Calculated properties

[r2SCAN+rVV10] GaAlS₃ (gallium aluminum sulfide) [Cc, No. 9]: maximum eigenvalue of the hole effective-mass tensor = 6.12 m_0, splitting between the top two valence bands at the VBM = 0.84 eV, closest approach in energy of the next band to the lowest conduction band in the vicinity of the CBM = 0.14 eV, smallest energy separation to the next band among states near the valence band maximum = 0.53 eV
[r2SCAN+rVV10] Cl2 I1 In3 [Cmcm, No. 63]: maximum eigenvalue of the hole effective-mass tensor = 14.79 m_0, splitting between the top two valence bands at the VBM = 0.71 eV, closest approach in energy of the next band to the lowest conduction band in the vicinity of the CBM = 0.26 eV, smallest energy separation to the next band among states near the valence band maximum = 0.43 eV, average in-plane hole effective mass = 0.34 m_0
[r2SCAN+rVV10] Bi3 I3 S1 [P2₁/m, No. 11]: maximum eigenvalue of the hole effective-mass tensor = 49.94 m_0, splitting between the top two valence bands at the VBM = 0.36 eV, closest approach in energy of the next band to the lowest conduction band in the vicinity of the CBM = 0.49 eV, smallest energy separation to the next band among states near the valence band maximum = 0.22 eV, average in-plane hole effective mass = 0.96 m_0
[r²SCAN] Ga₄Al₂O₉ (gallium aluminum oxide) [C2/m, No. 12]: maximum eigenvalue of the hole effective-mass tensor = 11.2 m_0, splitting between the top two valence bands at the VBM = 0.12 eV, closest approach in energy of the next band to the lowest conduction band in the vicinity of the CBM = 0.95 eV, smallest energy separation to the next band among states near the valence band maximum = 0.01 eV
[r²SCAN] NaZn₂GaO₄ (sodium zinc gallium oxide) [I4̄2m, No. 121]: maximum eigenvalue of the hole effective-mass tensor = 2.00 m_0, splitting between the top two valence bands at the VBM = 0.18 eV, closest approach in energy of the next band to the lowest conduction band in the vicinity of the CBM = 4.25 eV, smallest energy separation to the next band among states near the valence band maximum = 0.10 eV
[r2SCAN+rVV10] CaGa₂P₂ (calcium gallium phosphide) [P6₃/mmc, No. 194]: maximum eigenvalue of the hole effective-mass tensor = 0.38 m_0, splitting between the top two valence bands at the VBM = 1.46 eV, closest approach in energy of the next band to the lowest conduction band in the vicinity of the CBM = 0.00 eV, smallest energy separation to the next band among states near the valence band maximum = 1.36 eV, max(⟨me*⟩, ⟨mh*⟩) = 0.35 m_0, contrast between the preferred directions of electrons and holes = 25.1
[r2SCAN+rVV10] ScI₃ (scandium iodide) [R3̄, No. 148]: maximum eigenvalue of the hole effective-mass tensor = 1.60 m_0, splitting between the top two valence bands at the VBM = 0.02 eV, closest approach in energy of the next band to the lowest conduction band in the vicinity of the CBM = 0.00 eV, smallest energy separation to the next band among states near the valence band maximum = 0.00 eV
[r2SCAN+rVV10] SnBr2 [Pnma]: maximum eigenvalue of the hole effective-mass tensor = 1.953 m_0, splitting between the top two valence bands at the VBM = 0.43 eV, limited electron DOS mass = 1.98 m_0
[r²SCAN] schafarzikite-type MgSb₂O₄: maximum eigenvalue of the hole effective-mass tensor = 2.43 m_0, splitting between the top two valence bands at the VBM = 0.00 eV, closest approach in energy of the next band to the lowest conduction band in the vicinity of the CBM = 0.14 eV, smallest energy separation to the next band among states near the valence band maximum = 0.00 eV, splitting between the spin-up and spin-down conduction band minima = 0.00 eV, energy separation between the VBM and the opposite-spin valence band edge = 0.00 eV
[r²SCAN] trigonal In₂S₃: maximum eigenvalue of the hole effective-mass tensor = 2.14 m_0, splitting between the top two valence bands at the VBM = 0.74 eV, closest approach in energy of the next band to the lowest conduction band in the vicinity of the CBM = 2.94 eV, smallest energy separation to the next band among states near the valence band maximum = 0.17 eV, r²SCAN mean in-plane hole mass = 2.14 m_0
[r2SCAN+rVV10] InI [Fm-3m]: maximum eigenvalue of the hole effective-mass tensor = 0.24 m_0, splitting between the top two valence bands at the VBM = 2.48 eV, closest approach in energy of the next band to the lowest conduction band in the vicinity of the CBM = 1.19 eV, smallest energy separation to the next band among states near the valence band maximum = 2.38 eV
[r2SCAN+rVV10] HfSeIBr [Pnma]: maximum eigenvalue of the hole effective-mass tensor = 1.992 m_0, splitting between the top two valence bands at the VBM = 0.28 eV, limited electron DOS mass = 1.46 m_0
[r2SCAN+rVV10] TlCl [Pm-3m]: maximum eigenvalue of the hole effective-mass tensor = 0.46 m_0, splitting between the top two valence bands at the VBM = 1.33 eV, closest approach in energy of the next band to the lowest conduction band in the vicinity of the CBM = 4.41 eV, smallest energy separation to the next band among states near the valence band maximum = 1.23 eV, max(⟨me*⟩, ⟨mh*⟩) = 0.46 m_0, heavier-to-lighter carrier mean effective mass ratio = 1.85; vs measured: hole mass 0.98 m_e (along perpendicular to [100], polaron mass, X point, perpendicular to 100, cyclotron resonance)
[r2SCAN+rVV10] BaPb₂S₃ (barium lead sulfide) [Cmcm, No. 63]: maximum eigenvalue of the hole effective-mass tensor = 0.66 m_0, splitting between the top two valence bands at the VBM = 0.03 eV, closest approach in energy of the next band to the lowest conduction band in the vicinity of the CBM = 0.00 eV, smallest energy separation to the next band among states near the valence band maximum = 0.00 eV, splitting between the spin-up and spin-down conduction band minima = 0.00 eV, energy separation between the VBM and the opposite-spin valence band edge = 0.00 eV
[r²SCAN] Ge3 Pb1 Se4 [Pm, No. 6]: maximum eigenvalue of the hole effective-mass tensor = 8.97 m_0, splitting between the top two valence bands at the VBM = 0.51 eV, closest approach in energy of the next band to the lowest conduction band in the vicinity of the CBM = 0.47 eV, smallest energy separation to the next band among states near the valence band maximum = 0.36 eV, r2SCAN-calculated average conduction-band effective mass parallel to the layers = 1.00 m_0
[r2SCAN+rVV10] I2 Te1 Zn2 [I4̄m2, No. 119]: maximum eigenvalue of the hole effective-mass tensor = 1.49 m_0, splitting between the top two valence bands at the VBM = 0.00 eV, closest approach in energy of the next band to the lowest conduction band in the vicinity of the CBM = 1.01 eV, smallest energy separation to the next band among states near the valence band maximum = 0.00 eV, electron effective mass averaged in the layer plane = 0.21 m_0
[r²SCAN] As2 Mg1 O4 [P2₁/c, No. 14]: maximum eigenvalue of the hole effective-mass tensor = 13.71 m_0, splitting between the top two valence bands at the VBM = 0.09 eV, closest approach in energy of the next band to the lowest conduction band in the vicinity of the CBM = 0.00 eV, smallest energy separation to the next band among states near the valence band maximum = 0.00 eV, splitting between the spin-up and spin-down conduction band minima = 0.00 eV, energy separation between the VBM and the opposite-spin valence band edge = 0.00 eV
[r²SCAN] O6 Sb2 Zn1 [P3̄1m, No. 162]: maximum eigenvalue of the hole effective-mass tensor = 11.56 m_0, splitting between the top two valence bands at the VBM = 0.57 eV, minimum vertical separation between the two lowest conduction bands near the CBM = 3.97 eV, smallest energy separation to the next band among states near the valence band maximum = 0.18 eV
[r2SCAN+rVV10] BaIn₂Br₄ (barium indium bromide) [Pmmn, No. 59]: maximum eigenvalue of the hole effective-mass tensor = 1.43 m_0, splitting between the top two valence bands at the VBM = 1.05 eV, closest approach in energy of the next band to the lowest conduction band in the vicinity of the CBM = 0.26 eV, smallest energy separation to the next band among states near the valence band maximum = 0.95 eV
[r2SCAN+rVV10] ordered Mg₀.₅Hg₀.₅O [R3̄m, No. 166]: maximum eigenvalue of the hole effective-mass tensor = 2.78 m_0, splitting between the top two valence bands at the VBM = 0.00 eV, closest approach in energy of the next band to the lowest conduction band in the vicinity of the CBM = 2.86 eV, smallest energy separation to the next band among states near the valence band maximum = 0.00 eV, splitting between the spin-up and spin-down conduction band minima = 0.00 eV, energy separation between the VBM and the opposite-spin valence band edge = 0.00 eV
[r²SCAN] galena (PbS) [Fm-3m]: maximum eigenvalue of the hole effective-mass tensor = 0.17 m_0, splitting between the top two valence bands at the VBM = 1.83 eV, closest approach in energy of the next band to the lowest conduction band in the vicinity of the CBM = 1.49 eV, smallest energy separation to the next band among states near the valence band maximum = 1.74 eV, splitting between the spin-up and spin-down conduction band minima = 0.00 eV, energy separation between the VBM and the opposite-spin valence band edge = 0.00 eV; vs measured: hole mass 0.1 m_e
[r²SCAN] Lu3GaO6 [Cmc21]: maximum eigenvalue of the hole effective-mass tensor = 27.11 m_0, splitting between the top two valence bands at the VBM = 0.10 eV, closest approach in energy of the next band to the lowest conduction band in the vicinity of the CBM = 1.29 eV, smallest energy separation to the next band among states near the valence band maximum = 0.00 eV, splitting between the spin-up and spin-down conduction band minima = 0.00 eV, energy separation between the VBM and the opposite-spin valence band edge = 0.00 eV
[r²SCAN] ordered MnSe₀.₅S₀.₅ [P6̄m2, No. 187]: maximum eigenvalue of the hole effective-mass tensor = 0.66 m_0, splitting between the top two valence bands at the VBM = 0.00 eV, closest approach in energy of the next band to the lowest conduction band in the vicinity of the CBM = 1.26 eV, smallest energy separation to the next band among states near the valence band maximum = 0.00 eV
[r2SCAN+rVV10] ReGaSi (rhenium gallium silicide) [P4/nmm, No. 129]: maximum eigenvalue of the hole effective-mass tensor = 28.83 m_0, splitting between the top two valence bands at the VBM = 0.12 eV, closest approach in energy of the next band to the lowest conduction band in the vicinity of the CBM = 1.47 eV, smallest energy separation to the next band among states near the valence band maximum = 0.06 eV, max(⟨me*⟩, ⟨mh*⟩) = 0.51 m_0, contrast between the preferred directions of electrons and holes = 15.5
[r2SCAN+rVV10] demicheleite-(Br) (BiSBr): maximum eigenvalue of the hole effective-mass tensor = 2.38 m_0, splitting between the top two valence bands at the VBM = 0.33 eV, closest approach in energy of the next band to the lowest conduction band in the vicinity of the CBM = 0.00 eV, smallest energy separation to the next band among states near the valence band maximum = 0.00 eV, largest effective mass of either carrier type along any direction = 2.38 m_0
[r2SCAN+rVV10] ordered Sn₀.₅Ge₀.₅Te [R3m, No. 160]: maximum eigenvalue of the hole effective-mass tensor = 0.28 m_0, splitting between the top two valence bands at the VBM = 0.81 eV, closest approach in energy of the next band to the lowest conduction band in the vicinity of the CBM = 0.06 eV, smallest energy separation to the next band among states near the valence band maximum = 0.69 eV, max(⟨me*⟩, ⟨mh*⟩) = 0.20 m_0
[r2SCAN+rVV10] LiMnSb (lithium manganese antimonide) [F4̄3m, No. 216]: maximum eigenvalue of the hole effective-mass tensor = 1.27 m_0, splitting between the top two valence bands at the VBM = 0.11 eV, closest approach in energy of the next band to the lowest conduction band in the vicinity of the CBM = 0.40 eV, smallest energy separation to the next band among states near the valence band maximum = 0.03 eV
[r²SCAN] As1 Li1 Mg4 Sb2 [R3̄m, No. 166]: maximum eigenvalue of the hole effective-mass tensor = 1.28 m_0, hole DOS mass = 1.68 m_0, splitting between the top two valence bands at the VBM = 0.04 eV, smallest energy separation to the next band among states near the valence band maximum = 0.00 eV, conduction-band complexity factor = 6.5
[r²SCAN] BaCaSnS₄ (barium calcium tin sulfide) [I4̄, No. 82]: maximum eigenvalue of the hole effective-mass tensor = 2.14 m_0, hole DOS mass = 1.42 m_0, splitting between the top two valence bands at the VBM = 0.26 eV, smallest energy separation to the next band among states near the valence band maximum = 0.17 eV, heavier-to-lighter carrier mean effective mass ratio = 1.79, max(⟨me*⟩, ⟨mh*⟩) = 2.16 m_0
[r2SCAN+rVV10] Cu1 I1 Te2 [P2₁/c, No. 14]: maximum eigenvalue of the hole effective-mass tensor = 2.13 m_0, splitting between the top two valence bands at the VBM = 0.25 eV, closest approach in energy of the next band to the lowest conduction band in the vicinity of the CBM = 0.00 eV, smallest energy separation to the next band among states near the valence band maximum = 0.00 eV, electron effective mass averaged in the layer plane = 1.19 m_0
[r2SCAN+rVV10] TlCrSn₂Se₆ (thallium chromium tin selenide) [P3̄1m, No. 162]: maximum eigenvalue of the hole effective-mass tensor = 1.69 m_0, hole DOS mass = 1.57 m_0, splitting between the top two valence bands at the VBM = 0.31 eV, smallest energy separation to the next band among states near the valence band maximum = 0.18 eV
[r²SCAN] rock-salt SrO [Fm-3m]: maximum eigenvalue of the hole effective-mass tensor = 1.406 m_0, splitting between the top two valence bands at the VBM = 0.00 eV